Calculated properties

Within HSE, the (100) surface of LaAu2GaSi (P4/nmm) (4.3 Å film) is found to have a density of states within about 0.2 eV of the Fermi level of 0.610 states/eV per atom.
Within r²SCAN, As substituting for Zn in ZnAl2O4 spinel (Fd-3m) (1 in 4) is found to have a substitution energy of 5.39 eV.
Within LDA, the (001) surface of LiBiF4 (I41/a) (8.4 Å film) is found to have an electron affinity of 3.44 eV.
Within r2SCAN+SOC, substitutional S on the N site (next to 4 Hf) in LaCuHf2N4 (Cmcm, #63) (1 out of 16) (remark: doubtful: it includes the strain energy of another functional's geometry) is found to have a substitution energy of 0.31 eV.
Within GGA-PBEsol, TaPt14Cu (P4/mmm, #123) is found to have a density of states within about 0.4 eV of the Fermi level of 1.073 states/eV per atom, a shear modulus (Hill average) of 89.90 GPa, a Young's modulus (Hill average) of 243.6 GPa, an elastic constant C11 of 447.6 GPa, an elastic constant C12 of 169.7 GPa and an elastic constant C13 of 225.2 GPa.
Ga2GeSe (I-42d, #122) was studied in SevenNet-0 (machine-learned potential), where its shear modulus (Hill average) equals 11.77 GPa, its Young's modulus (Hill average) equals 31.95 GPa, its elastic constant C11 equals 50.91 GPa, its elastic constant C12 equals 33.82 GPa, its elastic constant C13 equals 29.90 GPa and its elastic constant C33 equals 46.69 GPa.
KLiCu2Cl4 (I222, #23) was studied in HISS, where its theoretical band gap equals 4.41 eV.
YPt2Ga (P6_3/mmc, #194) was studied in r²SCAN, where its formation energy equals -1.14 eV per atom.
A (110) slab of In2GeS (I-42d, #122) (4.2 Å thick film) was studied in sX-LDA, where its theoretical smallest direct gap equals 1.777 eV.
Substitutional Cu on the Pt site (site 1 of 3) in PtPdSi (Pm, #6) (1 out of 12) was studied in HSE, where its substitution energy equals 1.15 eV.
Substitutional Pd on the Bi site (site 2 of 2) in SrBi2O4 (C2/m, #12) (x_Pd = 12.5%) was studied in HSE (remark: doubtful), where its theoretical widest gap near the Fermi level equals 1.732 eV.
V7Rh (I4/mmm, #139) was studied in r2SCAN+SOC (remark: doubtful: it includes the strain energy of another functional's geometry), where its formation energy equals -0.22 eV per atom.
FeCo4Cu3 (Pmmm, #47) was studied in GGA-PBEsol, where its magnetic moment equals 1.14 μB per atom.
Substitutional Au on the Ag site (next to 8 Ag and 4 Zn) in Ag4Zn (C2/m, #12) (1 out of 28) was studied in N12, where its density of states within about 0.4 eV of the Fermi level equals 0.261 states/eV per atom.
The (101) surface of SrCa2Au3 (P4/mmm) (3.4 Å film) was studied in r²SCAN, where its work function equals 3.06 eV.
Within optB88-vdW, a (100) slab of Mg4CuZn (I422, #97) (9.8 Å thick film) (remark: doubtful) is found to have a density of states within about 0.2 eV of the Fermi level of 0.484 states/eV per atom.